Computed values

Compound  Case  Functional  Remark  Bader charge on the reacting Cu atom in the transition state [e]  Bader charge on the reacting C atom in the transition state [e]  Bader charge on the reacting H atom in the transition state [e]
clean (111) surface of copper  reaction Ru(EtCp)2 → C14H17Ru* + H* (by C-H scission; Ru(EtCp)2 = bis(ethylcyclopentadienyl)ruthenium) at a full inhibitor layer of pyridine (bound by pyridine → C5H4N* + ½ H2; 4.7 per nm²), less one molecule per cell,, cell footprint 1.48 nm²  r2SCAN+rVV10  an unconfirmed saddle  0.21  -0.27  -0.08